First-principles data

compound; system; method; remark; result
reaction of the F⁻ anion with NbO(OH)₂–ONbO(OH)₂ (model compound for Nb₂O₅) that cleaves the Nb–O linkage in water; 3 added explicit waters, c(etchant) = 1 mol/L, via initial addition of the new group to the metal; LC-ωPBE-D3(BJ)/SMD//B3LYP-D4; "this method missed its lab check; includes the metal's uptake of water; the metal may hold too few waters; forms with a further bridge, which can be much lower, were left out"; "free energy of the pre-reaction complex with respect to the isolated reactants at 25 °C -14.2 kJ/mol; activation free energy from the separated reactants to the first transition state (Nb–F bond formation) at 25 °C -5.8 kJ/mol; G_rel of the intermediate after coordination of a new non-water ligand to the metal and before bond cleavage (25 °C, reference: separated reactants) -50.9 kJ/mol; Gibbs energy ΔG of the post-reactive complex relative to the reactants at infinite separation (25 °C) -20.0 kJ/mol"
aqueous-phase oxidation by H₂O₂ of the Si-H bond in silicon modeled as a Si(SiH₃)₃-H cluster; one-step oxidation at an etchant concentration of 1 mol/L, without further explicit waters; PBE0-D3(BJ)/SMD//B3LYP-D4; this method missed its lab check; "free energy of the pre-reaction complex with respect to the isolated reactants at 25 °C 23.6 kJ/mol; Gibbs energy ΔG of the post-reactive complex relative to the reactants at infinite separation (25 °C) -383.0 kJ/mol"
the aqueous cleavage of the Hf-O bond of Hf(OSiH3)2(OH)-OSiH3 (a cluster model of a silicate of Hf) by HF2⁻; 3 further explicit waters, etchant at 1 mol/L, a path on which the metal first binds the new group; ωB97M-V/SMD//B3LYP-D4; "this method missed its lab check; includes the metal's uptake of water; the metal may hold too few waters; forms with a further bridge, which can be much lower, were left out"; "free energy of the pre-reaction complex with respect to the isolated reactants at 25 °C -50.6 kJ/mol; activation free energy from the separated reactants to the first transition state (Hf–F bond formation) at 25 °C -8.0 kJ/mol; Gibbs free energy of the first intermediate (bond intact, new non-water ligand on the metal) relative to the separated reactants at 25 °C -82.5 kJ/mol; ΔG_TS2 relative to the free reactants (Hf-F bond forming, T = 25 °C) -51.2 kJ/mol; relative Gibbs energy ΔG of INT2 (bond uncleaved, incoming non-water group bound to the metal, 25 °C, separated reactants as zero) -114.1 kJ/mol; Gibbs free energy change at 25 °C from the isolated reactants to the third transition state (transfer of hydrogen) -85.1 kJ/mol"
the aqueous oxidation of the Ge-Ge bond of GeH2(GeH3)-GeH3 (a cluster model of germanium) by HO2⁻; 6 further explicit waters, etchant at 1 mol/L, one-step oxidation; PBE0-D3(BJ)/SMD//B3LYP-D4; this method missed its lab check; "free energy of the pre-reaction complex with respect to the isolated reactants at 25 °C 20.4 kJ/mol; ΔG‡ relative to separated reactants for 2 Ge-O bonds forming, Ge-Ge bond breaking and O-O bond breaking, 25 °C 115.7 kJ/mol; Gibbs energy ΔG of the post-reactive complex relative to the reactants at infinite separation (25 °C) -308.5 kJ/mol"